Q: What does r2SCAN meta-GGA give for a-InGaZnO (In:Ga:Zn = 1:3:2) with one O atom replaced by N (O site coordinated by two Ga (1.84, 2.01 Å) and two Zn (1.98, 2.16 Å) in the pristine host) (remark: a learned potential made the glass; not checked against measurements, and a related check on crystals missed; one site in one model)?
A: The charge-state transition level (-/+) referenced to the VBM is 0.87 eV.

Task: estimate the ωB97M(2)//PBE0-D3(BJ) result for the gas-phase reaction In(NHtBu)3 → In(NHtBu)2 + NHtBu (remark: not checked against measurements).
Answer: bond dissociation enthalpy at 298 K 282.2 kJ/mol

Task: estimate the r2SCAN with half a core hole result for an O atom (neighbours In at 2.12 Å (which has 5 O), In at 2.16 Å (6 O), In at 2.25 Å (6 O), In at 2.37 Å (6 O)) in amorphous InGaZnO_x (In/Ga/Zn molar ratio 4/2/3) (no defects, quench #1, broadening = 1 eV, energy calibrated to expt. ZnO peak) (remark: not checked against measurements; a learned potential made the glass).
Answer: O K-edge XAS peak cross-section (1st of 2 peaks) 1.07 Mb and O K-edge absorption cross section at the 2nd of 2 peaks 0.91 Mb

Q: What does r2SCAN ΔSCF on r2SCAN+rVV10 geometries give for a Zr atom (bonded to 4 Cl, and to 2 O of the surface) of intact adsorbed ZrCl4 on a-InGaZnO4 with OH coverage of 6.9 nm⁻² (adsorption density 0.86 nm⁻²) (remark: its lab check passed, but had no case like this; one small patch, and a learned potential made the glass; the surface is metastable, as it has a lower form; its calibration, in a metal, may not carry over; a bond of the surface opens; less sure for a transition metal in a compound)?
A: The Zr 3d5/2 core-electron binding energy (CEBE) from the adsorbate-free substrate's vacuum level on a scale anchored to one measured line is 186.49 eV.

Task: estimate the transition-state theory on rev-vdW-DF2//r2SCAN+rVV10 (no better than guessing on published processes) result for the initial uptake of Mo(CO)6 with no inhibitor on bare NiAl(110) versus amorphous SiO2 with 4.1 OH per nm² (10 Pa precursor partial pressure) (remark: this method missed its lab check on sticking probabilities; first steps on ideal surfaces, not a film's selectivity; one patch of a glass that a learned potential made; the slab has a lower form; this approach missed its lab check on selectivity).
Answer: log₁₀ of the uptake selectivity ratio, NiAl(110) over SiO2, at 150 °C 10.1

Task: estimate the r2SCAN meta-GGA result for W at the Σ7 (321)[-111] symmetric tilt grain boundary in bcc Mo (X_Mo substitutional at the GB, distance to GB plane 2.3 Å, one X atom per 0.93 nm²) (remark: this method missed its lab check).
Answer: energy change on moving the solute from a substitutional site in bulk Mo to the segregation site 0.09 eV

Task: estimate the r2SCAN+rVV10 result for one Kr atom in amorphous SiOCN (hydrogen content 11 at.%, cell composition Si40O40N18C10H14) (site: bottleneck of one cell, ring atoms: 11 Si, 2 C, 2 N, 7 O, center to nearest atom of undisturbed glass: 2.29 Å, closest contact: Kr–H 2.47 Å) (remark: the glass is a bond-switching model).
Answer: jump distance 8.0 Å, maximum net host-atom displacement Δr_max for the jump 0.1 Å, ΔE‡ for that one hop from the shallower to the deeper site (coarser settings) 0.84 eV and migration energy E_m for that individual jump from its deeper side, computed with coarser settings 0.85 eV

Task: estimate the ωB97M-V//r2SCAN+rVV10 with a CCSD(T) cluster correction result for the reaction H* + H* → H2(g) (recombinative desorption) at the two atoms of one dimer (Ge-H and Ge-H) on H-covered Si(001)-2×1 (2.36 nm² cell) (remark: not checked against measurements).
Answer: ΔE to the non-interacting products (reaction energy) 1.60 eV, ΔE_rxn (adsorbed products, before desorption) 1.54 eV and desorption energy of the gas-phase product 0.07 eV

Q: What does r2SCAN+rVV10 on rescaled rev-vdW-DF2 geometries give for a single substitutional Ag impurity in the surface plane of Ir(111) (remark: the same calculation in rev-vdW-DF2 missed its lab check on pure metals)?
A: The substitution energy of Ag for Ir relative to bulk Ag and bulk Ir is 0.18 eV and the segregation energy E_seg with respect to the same type of site at a depth of 4.4 Å (negative if this site is favoured) is -1.42 eV.

Q: What does harmonic transition-state theory on rev-vdW-DF2 give for the reaction Zn(C2H5)(hfac)* → Zn(C2H5)* + hfac* on Ru(0001) (hfac: hexafluoroacetylacetonate) (remark: this method missed its lab check on barriers; the saddle has no imaginary mode on a rigid slab)?
A: The log10 k_fwd (s⁻¹) at 200 °C is 12.1, the log10 k_fwd (s⁻¹) at 300 °C is 12.3, the log10 k_fwd (s⁻¹) at 400 °C is 12.4, the log10 k_b (s⁻¹ per site, unit coverages) at 300 °C is 10.9 and the log10 of the probability of reaction per surface impingement from the gas at 300 °C is 0.0.

Task: estimate the r2SCAN + Landauer transport result for B at the Σ3 (111)[1-10] symmetric tilt grain boundary (coherent twin) in fcc Rh (interstitial, 1.33 solute atoms per nm²) (remark: this method missed its lab check on pure metals' clean boundaries; the solute hardly binds there; the solute's site lies off the boundary plane; may not be converged).
Answer: added area-specific resistance vs. the undoped boundary 0.0257 fΩ m², RA 0.0994 fΩ m², electron reflection coefficient R (mean) 18.0 % and areal Landauer conductance 1.814 ×10¹⁵ S/m²

Task: estimate the LAK on r2SCAN geometries result for the monoclinic β polymorph of Ga2O3 (C2/m) with Ga-site W doping (site fraction 4.17%, dopant density 1.6×10²¹/cm³) (neutral dopant in a periodic supercell, site coordinated by 6 O, undoped r2SCAN lattice parameters, C_s site symmetry, without SOC) (remark: not checked against measurements; one dopant per cell can't show mixed charge states; dopant states pin the Fermi level, so the carrier count is an estimate).
Answer: number of delocalised electrons contributed per dopant 0.05

Q: What does r2SCAN + Boltzmann transport with electron-phonon scattering give for indium monobismuthide (P4/nmm, no. 129) (remark: this method missed its lab check; without dispersion, so weakly bound layers or chains may lie too far apart)?
A: The phonon-limited electrical resistivity along a at 295 K is 41.1 micro-ohm cm, the ρ_c(295 K), phonon-limited is 77.7 micro-ohm cm, the 295 K lattice-scattering resistivity ρ_ph (harmonic mean over the three principal axes) is 48.8 micro-ohm cm and the electron mean free path λ at 295 K, from the ρλ product and the phonon-limited resistivity is 6.97 nm.

Task: estimate the r2SCAN meta-GGA result for bismuth at the silicon position in β-trisilicon tetranitride (P63/m, no. 176) (q = -1).
Answer: average net Bader charge of 3 nitrogen atoms at a distance of 1.8 Å from the defect centre -2.06 e, Q_N (Bader, single atom at r = 2.7 Å from the defect centre) -2.20 e, Q_N (Bader, single atom at r = 2.9 Å from the defect centre) -2.29 e, average net Bader charge of 4 silicon atoms at a distance of 2.9 Å from the defect centre 3.08 e, average net Bader charge of 2 silicon atoms at a distance of 3.0 Å from the defect centre 3.08 e and average net Bader charge of 2 nitrogen atoms at a distance of 3.5 Å from the defect centre -2.31 e

Q: What does r2SCAN+rVV10 give for the reaction C6H6N* + H2 → aniline + H* at a full inhibitor layer of aniline (bound by aniline → C6H6N* + ½ H2; 5.4 per nm²) on clean (111) surface of copper (supercell area of 1.48 nm²) (remark: this method missed its lab check on layers' densities and losses; a higher saddle may lie on the way)?
A: The TS energy relative to separated reactants is 0.55 eV and the largest on-path barrier, referenced to a local minimum along the path is 0.50 eV.

Q: What does HSE06 hybrid DFT give for Y on S's site in free-standing monolayer 2H-WS2?
A: The thermodynamically stable charge state with the Fermi level at mid-gap is 0.00 e, the most positive stable charge state is 1 e and the most negative stable charge state is -1 e.

Q: What does PBE0-D3(BJ)/SMD//B3LYP-D4 give for the aqueous cleavage of the Sn-O bond of Sn(OH)3-OZn(OH)(H2O)2 (a cluster model of an oxide of In, Ga, Zn or Sn, such as IGZO or ITO) by F⁻ (extra explicit waters: 3, etchant: 1 M, path: new group binds to the metal first) (remark: this method missed its lab check; the metal has fewer neighbors than in many solids, so may react far more easily than its film; the metal may hold too few waters; ωB97M-V's barriers on metals are below measured ones; forms with a further bridge, which can be much lower, were left out)?
A: The overall free-energy barrier ΔG‡ (25 °C, largest climb from the reactants or any earlier minimum) is 49.8 kJ/mol and the log10 of the reaction rate per bond in 1/s from the Eyring equation at 25 °C with 1 M etchant is 4.1.

Q: What does HISS give for N on O's site in β-Ga2O3 (C2/m) (on the O site with 3 Ga neighbours at a mean 1.87 Å, net spin 1 μB at charge +2 and 0 μB at charge +1, in a metastable form at charge +2) (remark: the carrier changes its orbital on the way; such barriers missed their lab check, and real ones can be far lower)?
A: The classical electron trapping barrier from configuration-coordinate potential energy curves, defect charge +2 before capture is 1.70 eV and the activation barrier for capture of an electron at charge +2, Marcus model is 2.27 eV.

Task: estimate the PW6B95-D3(BJ)//ωB97X-D3(BJ) result for the entrance-channel complex of the protolysis TiCl4(g) + CH3CH(CH3)OH(g) → Ti(CH3CH(CH3)O)Cl3(g) + HCl(g) (calculated as a singlet) (remark: not checked against measurements).
Answer: ΔH_298 with respect to the isolated reactants -53.6 kJ/mol

Task: estimate the PBEsol on r2SCAN geometries result for the model's only Ta atom bonded to six N and two Ta in the electrode in a stack of TaN(001)/a-HfO2/TaN(001) stack (remark: atoms' shifts narrowly missed their lab check; one small model of the interface).
Answer: initial-state core-level binding-energy shift (CLS) of Ta 4f relative to the mean for the electrode's interior sites -0.30 eV

Task: estimate the r2SCAN meta-GGA result for an O atom (bonded to 1 In and 4 Zn; 3.61 Å from the defect) at an O vacancy (charge 0; the missing O was bonded to 1 In and 3 Zn; nearest metals Zn at 1.8 Å, Zn at 1.8 Å, Zn at 1.8 Å, In at 2.2 Å and Zn at 3.1 Å) in amorphous In-Zn oxide (In:Zn = 1:3) (remark: not checked against measurements; a learned potential made the glass; includes a lasting rearrangement of the glass; with the core hole its sign may differ).
Answer: O 1s binding energy shift without final-state effects, relative to the O average in the defect-free film -0.58 eV and initial-state O 1s core-level shift (CLS) from the same atom's binding energy in the pristine structure -0.09 eV

Q: What does ωB97M-V/SMD//B3LYP-D4 with no outer waters give for [Sn(HO2)(OH)5]²⁻ in aqueous solution (octahedral, singlet, ligand bound by 1 O, protonated at O; ligand, in any protonation state: peroxide)?
A: The partial charge on Sn from IAO population analysis is 1.90 e, the q_IAO(HO2 ligand) is -0.78 e, the average IAO charge per hydroxide ligand is -0.62 e and the intrinsic atomic orbital (IAO) charge of the most positive hydrogen is 0.379 e.

Task: estimate the r2SCAN+rVV10//rev-vdW-DF2 result for surface decomposition of SiFI3* to SiFI2* + I* on the Si termination of Mo3Si(110) (remark: not checked against measurements).
Answer: energy change of the surface reaction, each species adsorbed on its own -0.52 eV

Q: What does ωB97M-V//ωB97X-D3(BJ) give for the gas-phase dissociative ionization e⁻ + (SiMeCl2)2 → CH3SiClSiCl2CH3 + Cl⁺ + 2 e⁻ (parent molecule: 1,1,2,2-tetrachloro-1,2-dimethyldisilane) (remark: not checked against measurements)?
A: The 0 K thermochemical threshold energy is 17.77 eV.